Calculations on the third transition state in the aqueous cleavage of the Si-F bond of Si(SiH3)3-F (a cluster model of silicon after a halogen's etch) by water (2 further explicit waters, in pure water, associative path; at this point: Si-F breaks and 2 H transfers) with ωB97M-V/SMD//B3LYP-D4 yield a Si-F Wiberg bond order (bond to the leaving group) of 0.27, an intrinsic atomic orbital charge on the central Si of 0.69 e and an intrinsic atomic orbital charge on the leaving F of -0.64 e.

With ωB97M-V/SMD//B3LYP-D4, we obtain for the third transition state in the aqueous cleavage of the Si-F bond of Si(OH)3-F by water (6 further explicit waters, in pure water, associative path; at this point: Si-F breaks) a Si-F Wiberg bond order (bond to the leaving group) of 0.18, an intrinsic atomic orbital charge on the central Si of 1.93 e and an intrinsic atomic orbital charge on the leaving F of -0.72 e.